Simulation summary

According to transition-state theory on ωB97M-V//r2SCAN+rVV10, the reaction N-H* + Si3H8 → N-SiH(SiH3)2* + H2 on a-Si₃N₄ with an areal density of 4.3 per nm² for NH₂ and 4.3 per nm² for NH (A = 1.16 nm², P = 10 Pa) (remark: r2SCAN+rVV10 missed its lab check on sticking probabilities; a higher saddle may lie on the way; a lower path may exist; its edge-sharing tetrahedra may be unusually reactive; one patch of a glass that a learned potential made; the slab has a lower form; with estimated vibrations) has a log10 of the rate constant from the adsorbed state in s⁻¹ at 250 °C of -3.8.
According to transition-state theory on rev-vdW-DF2//r2SCAN+rVV10, the reaction [CH3O]* + RuCp2 → C5H5* + [CH3O]Ru(C5H5)* (RuCp2 = bis(cyclopentadienyl)ruthenium) at a full inhibitor layer of trimethoxy(propyl)silane (bound by Si(nPr)(OMe)3 → SiC5H13O2* + CH3O*; 1.7 per nm²), less one molecule per cell, on bare TiN(100) slab (A = 1.78 nm², P = 10 Pa) (remark: not checked against measurements; from a constrained structure, not a true saddle; the constraint may raise the top; with estimated vibrations) has a log10 of the rate constant from the adsorbed state in s⁻¹ at 250 °C of -22.0.
According to transition-state theory on HSE06-D3(BJ)//r2SCAN+rVV10, the reaction O-H* + Mo(MeCp)(CO)2(NO) → O-Mo(CO)2(NO)* + MeCpH (Mo(MeCp)(CO)2(NO) = dicarbonyl(methylcyclopentadienyl)(nitrosyl)molybdenum) at a full inhibitor layer of bis(dimethylamino)dimethylsilane (bound by SiMe2(NMe2)2 + H* → SiC4H12N* + C2H7N; 1.8 per nm²) on a-Al₂O₃ with an OH site density of 7.2 sites/nm² (A = 1.11 nm², P = 10 Pa) (remark: not checked against measurements; an unconfirmed saddle; one patch of a glass that a learned potential made; the slab has a lower form; with estimated vibrations) has a log10 of the rate constant from the adsorbed state in s⁻¹ at 250 °C of -10.2.
At the transition-state theory on optB88-vdW//r2SCAN+rVV10 level, the reaction O-H* + MoOF4 → O-MoF4(OH)* on a-SiO₂ with an OH site density of 4.1 sites/nm² (A = 1.45 nm², P = 10 Pa) (remark: r2SCAN+rVV10 missed its lab check on sticking probabilities; one patch of a glass that a learned potential made; the slab has a lower form; with estimated vibrations) shows a log10 of the rate constant from the adsorbed state in s⁻¹ at 250 °C of 7.1.
At the transition-state theory on optB88-vdW//r2SCAN+rVV10 level, the reaction Ru(tmm)(CO)3 → Ru(tmm)(CO)2* + CO* (Ru(tmm)(CO)3 = tricarbonyl(trimethylenemethane)ruthenium) at a full inhibitor layer of pyridine (bound by pyridine → C5H4N* + ½ H2; 4.7 per nm²), less one molecule per cell, on clean tungsten (110) surface (A = 1.48 nm², P = 10 Pa) (remark: not checked against measurements; from a constrained structure, not a true saddle; with estimated vibrations) shows a log10 of the rate constant from the adsorbed state in s⁻¹ at 250 °C of -8.2.
According to transition-state theory on ωB97M-V//r2SCAN+rVV10, the reaction O-H* + Hf(MeCp)2Me2 → O-Hf(MeCp)2Me* + CH4 (Hf(MeCp)2Me2 = dimethylbis(methylcyclopentadienyl)hafnium) at a full inhibitor layer of aniline (bound by aniline + OH* → C6H6N* + H2O; 4.2 per nm²), less one molecule per cell, on amorphous HfO2 with 6.7 OH per nm² (1.19 nm² cell, gas at 10 Pa) (remark: not checked against measurements; a surface atom is drawn up, over an unknown barrier; an unconfirmed saddle; one patch of a glass that a learned potential made; with estimated vibrations) has a log10 of the rate constant from the adsorbed state in s⁻¹ at 250 °C of -9.5.
At the transition-state theory on rev-vdW-DF2//r2SCAN+rVV10 level, the reaction HfCl4 → HfCl3* + Cl* at a full inhibitor layer of CF3COOH (bound by CF3COOH → C2O2F3* + ½ H2; 6.3 per nm²) on bare Ru(0001) (1.57 nm² cell, gas at 10 Pa) (remark: not checked against measurements; the inhibitors move aside, over an unknown barrier; with estimated vibrations) shows a log10 of the rate constant from the adsorbed state in s⁻¹ at 250 °C of -12.7.
According to transition-state theory on rev-vdW-DF2//r2SCAN+rVV10, the reaction [C5H7O2]* + MoCp2H2 → H* + [C5H7O2]MoH(C5H5)2* (MoCp2H2 = bis(cyclopentadienyl)dihydridomolybdenum) at a full inhibitor layer of acetylacetone (enol) (bound by Hacac → C5H7O2* + ½ H2; 3.3 per nm²) on clean molybdenum (110) surface (A = 1.54 nm², P = 10 Pa) (remark: not checked against measurements; from a constrained structure, not a true saddle; its electronic state is in doubt; with estimated vibrations) has a log10 of the rate constant from the adsorbed state in s⁻¹ at 250 °C of -50.1.